formula  symmetry  case  method  remark  mass-weighted displacement ΔQ between the charge states (+2/+1) [amu^½ Å]  largest displacement of an atom between the charge states (+2/+1) [Å]
monoclinic hafnium dioxide  P2$_1$/c  Au$_{i}$ center, net magnetization 1 μB (q = +2), 0 μB (q = +1)  DD-r2SCAN  one charge is never the lowest (negative U)  13.61  0.90